hybrid DFT (HSE06) gives KMoPO₅Cl [P4/nmm, No. 129] a net magnetic moment of 0.11 μB per atom.